First-principles data

formula & space group & case & theory & result & expt. \\
\hline
Ca2CoTeO6 & P21/c & - & r2SCAN+U & volume 11.8 Å³/atom & - \\
TlLuS2 & R-3m & - & r2SCAN+rVV10 & bulk modulus 55 GPa & - \\
Ta7Ni6(01-12) surface & R-3m & ISPIN = 1 & DFT-r2SCAN & surface energy 2.84 J/m2 & - \\
Ti5Ga3B & P63/mcm & - & DFT-r2SCAN & largest atomic moment 0.61 μB; magnetisation 0.00 T; size of the spin polarisation at Fermi level 0.00 %; lead of parallel spins over the best other order -11 meV per magnetic atom & - \\
LaAgOS (lanthanum silver oxysulfide) & P4/nmm & - & DFT-r2SCAN & bulk modulus 79 GPa & - \\
V & Im-3m & - & r2SCAN+rVV10 & density 6.43 g/cm³; energy above competing phases 0 meV/atom; cohesive energy 4.93 eV/atom; states at Fermi level 1.65 per eV per atom & density = 6.1 g/cm³ (293 K), cohesive energy = 5.33 eV per atom (sublimation energy) \\
Mg2CdZn2S5 & I-4m2 & - & phonons at Γ and the response to a field (r2SCAN+rVV10) & static permittivity, as AMSET was given it 7.6; polar phonon's effective energy 43 meV & - \\
LiTi2O4 & C2/m & - & DFT-r2SCAN & magnetic moment 0.00 μB/atom & - \\